Computed values

| Crystal | Symmetry | Case | Method | Remark | Result |
|---|---|---|---|---|---|
| monoclinic FeNiB$_{2}$ (010) | P2$_{1}$/m | 9.0 Å thin film | DFT (PBEsol) | - | computed E$_{g}$ 0.0 eV |
| monoclinic AgCd$_{2}$GaSe$_{4}$ (010) | Cm | 4.2 Å thin film | DFT (PBEsol) | - | ionization potential 5.6 eV |
| trigonal Cd$_{2}$ZnSSe$_{2}$ | P3m1 | neutral vacancy on the Se sublattice (VSe) (site 2 of 4), supercell size: 36 atoms, reference: pure elements | PBEsol+D3(BJ) | doubtful: it includes the strain energy of another functional's geometry | formation energy 2.7 eV |
| hexagonal MnFeSi | P$\bar{6}$2m | Al at the Fe position (AlFe), 16.7% Al-doped | r2SCAN meta-GGA | - | DOS within ~0.4 eV of E$_{F}$ 0.348 states/eV per atom; near-E$_{F}$ spin polarization -44.20 %; total spin moment per cell 26.52 μ_B; maximum local spin moment 3.191 μ_B |
| NiAs-type SnCu | P6$_{3}$/mmc | vanadium at the Sn position, 1/16 substitution | DFT (PBEsol) | - | substitution energy 2.0 eV |
| Sr4CaO5 | I4/m | (001) surface, 5.1 Å film | HSE06 hybrid DFT | - | computed minimum direct band gap 3.323 eV |
| orthorhombic Y$_{2}$Te$_{3}$ (001) | Fddd | 6.4 Å thin film | DFT (PBEsol) | - | electron affinity (EA) 3.8 eV |
| orthorhombic LaCoGe$_{2}$Si | Fmm2 | - | r2SCAN+rVV10 | - | DOS within ~0.4 eV of E$_{F}$ 0.350 states/eV per atom |
| orthorhombic AlB$_{2}$PAs$_{2}$ (100) | Imm2 | 8.8 Å thin film | DFT (PBEsol) | - | electron affinity (EA) 4.8 eV |
| tetragonal Y$_{2}$SbTe | P4/mmm | - | PET-OMAD-S (machine-learned potential) | - | bulk elastic modulus 64 GPa |
| monoclinic La$_{2}$Pt$_{2}$Ge$_{3}$ | P2$_{1}$/m | Ca at the La position (CaLa) (9-fold site), 1/8 substitution | rev-vdW-DF2 | doubtful: it includes the strain energy of another functional's geometry | substitution energy 0.9 eV |
| tetragonal URuGa$_{5}$ | P4/mmm | neutral vacancy on the Ru sublattice (VRu), supercell size: 28 atoms, reference: pure elements | DFT (PBEsol) | - | formation energy 1.8 eV |
| monoclinic B$_{4}$PAs$_{2}$Sb | Cm | - | DFT (PBEsol) | - | computed largest spacing between adjacent energy levels near the Fermi level 0.684 eV; computed highest occupied to lowest unoccupied eigenvalue gap 0.684 eV |
| tetragonal LaPd$_{4}$P$_{2}$ | P4$_{2}$/mnm | As at the P position (AsP), 1/8 substitution | optB88-vdW | - | DOS within ~0.4 eV of E$_{F}$ 0.619 states/eV per atom |
| triclinic BaAgF$_{5}$ | P$\bar{1}$ | neutral vacancy on the F sublattice (VF) (site 3 of 5), calculated in a cell of 28 atoms | rMS-RPBEl | - | total spin moment per cell 1 μ_B |
| rhombohedral NiSnSb | R$\bar{3}$m | Pb at the Sb position (PbSb), 1/8 substitution | SOGGA | - | DOS within ~0.4 eV of E$_{F}$ 0.517 states/eV per atom |
| monoclinic ordered Sn$_{0.1875}$Si$_{0.8125}$ | Cm | neutral vacancy on the Sn sublattice (VSn) (site 1 of 3), silicon-rich, 32 atoms/cell | HSE06 hybrid DFT | doubtful: it includes the strain energy of another functional's geometry | formation energy 3.5 eV |
| MgTi2O4 | Fd-3m | Ni substituting for Ti, 25% Ni | r2SCAN meta-GGA | doubtful | volume change per atom -0.468 % |
| monoclinic Pt$_{2}$AgIrCu$_{4}$Al$_{12}$ | Cm | - | r2SCAN meta-GGA | doubtful: it includes the strain energy of another functional's geometry | E$_{form}$ -0.5 eV atom⁻¹ |
| K2MgH3F | Immm | (100) surface, 9.9 Å film | HISS | - | computed minimum direct band gap 4.546 eV |
| triclinic Ba$_{2}$AlSiP | P$\bar{1}$ | neutral vacancy on the Ba sublattice (VBa) (14-fold site), calculated in a cell of 30 atoms | r2SCAN meta-GGA | - | computed largest spacing between adjacent energy levels near the Fermi level 0.492 eV; computed highest occupied to lowest unoccupied eigenvalue gap 0.000 eV |
| tetragonal Y$_{3}$Te$_{2}$Se (110) | I4/mmm | 11.8 Å thin film | HISS | - | work function 3.0 eV |
| HgZn7S8 | Cm | neutral S vacancy (site 3 of 8), 32-atom cell, from the pure elements | HSE06 hybrid DFT | doubtful: it includes the strain energy of another functional's geometry | formation energy 3.9 eV |
| monoclinic Fe$_{5}$MnCoNi$_{5}$ | Cm | - | PET-OMat-S (machine-learned potential) | - | polycrystalline shear modulus in the Voigt-Reuss-Hill approximation 75.59 GPa; Hill-averaged Young's modulus 187.5 GPa; maximum zone-centre vibrational frequency of the computational cell 285.3 cm^-1; mixing energy relative to Fe$_{5}$Co$_{2}$Ni$_{5}$ and Fe$_{5}$Mn$_{2}$Ni$_{5}$ in the C2/m structure 9.775 meV per atom; ν (Hill average) 0.240; polycrystalline longitudinal sound velocity 5.117 km s⁻¹ |